First-principles data

- Ruddlesden-Popper phase Ba$_{3}$Ti$_{2}$O$_{7}$, (001) film at 0% biaxial strain, space group Fmm2, the ideal Ruddlesden-Popper cell's axes a ≤ b: PBEsol on r2SCAN+rVV10 geometries (remark: this method missed its lab check) optical permittivity along a 5.49, optical permittivity along b 5.49, optical permittivity along c 5.40
- CH$_{2}$C(CH)OH* → CH$_{2}$C(CH)O* + H* on Ru(0001): harmonic transition-state theory on r2SCAN+rVV10//rev-vdW-DF2 (remark: the same calculation in rev-vdW-DF2 missed its lab check on barriers) log10 of the forward rate constant in s⁻¹ (200 °C) 7.4, log10 of the forward rate constant in s⁻¹ (300 °C) 8.4, log10 of the forward rate constant in s⁻¹ (400 °C) 9.0, log10 of the backward rate constant in s⁻¹ (300 °C, per site at unit coverages) 4.7
- Cu(100), with half a layer of Cl in fourfold hollows (c(2×2)), reaction H2 → H* + H* (on the surface's metal atoms), supercell area 1.01 nm², p$_{gas}$ = 10 Pa: transition-state theory on optB88-vdW//r2SCAN+rVV10 (remark: r2SCAN+rVV10 missed its lab check on barriers; with estimated vibrations) log10 of the rate constant of the reaction from the adsorbed state in s⁻¹ (250 °C) -7.4
- m-ZrO$_{2}$, $\mathrm{Hg_{Zr}}$, net magnetization 0 μB (q = 0), 1 μB (q = -1), metastable geometry for q = 0: HISS + one-dimensional multiphonon theory with HSE06 coupling (remark: a lower electronic state was found; one charge is never the lowest (negative U); the carrier changes its orbital on the way; the host also self-traps holes; from an extrapolated curve; near or past the s-wave limit, so it only shows fast capture; such values missed their lab check badly, and real capture can be far faster) direct multiphonon capture cross-section at 300 K (hole capture at charge -1) 3.5e-15 cm²
- the Si adatom on Lu-terminated CrB-type LuSi(010), ideal cut, lowest-energy termination: DFT (PBEsol) (remark: the same calculation in r2SCAN missed its lab check on pure metals' adatoms; this ideal face wouldn't be stable in equilibrium) migration barrier (along [001]) 1.14 eV, migration barrier (across [001]) 1.97 eV
- gaseous GaCl3(OMe2)⁺, doublet, cation of: trichloro(dimethyl ether)gallium: ωB97X-D3(BJ) highest Hirshfeld spin population on one Cl atom 0.50, Hirshfeld spin population on the dimethyl ether ligand 0.00
- amorphous SiO$_{2}$ with a surface OH density of 4.1 nm⁻², C atom (in a molecule with no bond to the surface; bonded to 3 H and Si; one of 3 alike) of intact adsorbed SiMe3(OEt), at a coverage of 0.69/nm²: HSE06 ΔSCF on r2SCAN+rVV10 geometries (remark: its lab check passed, but had no case like this; one small patch, and a learned potential made the glass; the surface is metastable, as it has a lower form) core-level C 1s binding energy (from the vacuum level of the adsorbate-free surface, calibrated to one measured line) 289.47 eV
- clean α-Al$_{2}$O$_{3}$(0001) slab, Cl atom (in CH3Cl2Si; bonded to Si, and to Al of the surface) of reacted SiMeCl3 (split into CH3Cl2Si (on Al and O) and Cl (on Al)), at a coverage of 0.73/nm²: r2SCAN ΔSCF on r2SCAN+rVV10 geometries (remark: not checked against measurements; other products may be lower) core-level Cl 2p3/2 binding-energy shift (relative to Cl bonded to Si in gaseous SiMeCl3) -0.66 eV, initial-state part of the Cl 2p3/2 shift (relative to Cl bonded to Si in gaseous SiMeCl3) 0.45 eV, final-state (screening) part of the Cl 2p3/2 shift (relative to Cl bonded to Si in gaseous SiMeCl3) -1.11 eV
- gas-phase dissociation SiMe(NHMe) → Si(NHMe) + CH3: ωB97M-V//ωB97X-D3(BJ) (remark: not checked against measurements) bond dissociation energy at 0 K 3.19 eV
- Si$_{0.5}$Ge$_{0.5}$(100)(2×1) with two H per dimer (one on each atom), etch step (*Si)2(*SiH)Ge(OH) + H2O(g) → (*Si)2Ge(OH)2 + *SiH2 (H2O breaking the Ge-Si dimer bond), at the Ge atom initially bonded to one O (1.81 Å) and three Si (2.40, 2.42, 2.46 Å), 2.46 Å bond cleaved, 1.22 nm² surface cell: HSE06-D3(BJ)//r2SCAN+rVV10 (remark: r2SCAN+rVV10 missed its lab check on barriers; one random arrangement of the alloy) activation barrier (from the adsorbed state) 1.50 eV, transition-state energy (relative to the separated reactants) 1.02 eV, reverse barrier 1.25 eV
- F-43m 3C-SiC with 1.56% Ge occupancy of the Si site (7.6×10²⁰ cm⁻³), neutral dopants on a regular lattice, r2SCAN cell of the dopant-free crystal, SOC off: HSE06 on r2SCAN geometries (remark: not checked against measurements) number of free carriers per dopant in the host's bands 0.00, theoretical band gap of the undoped host 2.223 eV, theoretical gap between the doped cell's filled and empty bands (at the sampled k-points) 2.228 eV
- one carbon atom incorporated on the iridium sublattice of IrSi at 0.6 Å below the silicon-terminated (011) face, C relaxes to an off-site position, axes chosen so that b < a < c: rev-vdW-DF2 (remark: this method missed its lab check on pure metals) substitution energy (C taken from gaseous CH4 minus 2 H2, Ir returned to solid Ir) 3.86 eV
- amorphous-phase InGaZnO$_{4}$, O atom (bonded to 2 In and 1 Ga; 3.03 Å from the defect) at an O vacancy (charge +2; the missing O was bonded to 2 In and 2 Ga; nearest metals Ga at 2.2 Å, In at 2.3 Å, Ga at 2.3 Å, In at 2.7 Å and Zn at 3.0 Å): r2SCAN meta-GGA (remark: such values missed their lab check; a learned potential made the glass; includes a lasting rearrangement of the glass) quadrupole coupling C_Q of ¹⁷O 4.46 MHz, field-gradient asymmetry η 0.17
- bare TiN(100), surface Ti atom (bonded to 5 N, and to N of the adsorbate; 0.2 Å above the adsorbate-free surface's top heavy atom) beside the adsorbed product of the step Hf(NEtMe)4 → Hf(NEtMe)3* + NEtMe*, coverage 0.86 per nm²: r2SCAN on r2SCAN+rVV10 geometries (remark: the product may have lower forms) Bader charge of Ti (ground state) 1.96 e, Bader charge of Ti (with the core hole, counting its charge) 1.58 e
- the gas-phase reaction BCl2(O2CH) → BHCl2 + CO2: transition-state theory on ωB97M(2)//PBE0-D3(BJ) (remark: not checked against measurements) log10 of the high-pressure rate constant in s⁻¹ (200 °C) -6.2, log10 of the high-pressure rate constant in s⁻¹ (300 °C) -3.0, log10 of the high-pressure rate constant in s⁻¹ (400 °C) -0.6
- NiCl$_{2}$ (10$\bar{1}$4) surface, reaction Ni* + Cl* + Hhfac(g) → Ni(hfac)* + HCl(g) at a top Ni atom (originally bonded to 5 Cl), surface area of 1.44 nm² per cell: RPBE//r2SCAN+rVV10 (remark: not checked against measurements) reaction energy of the ligand's uptake 1.04 eV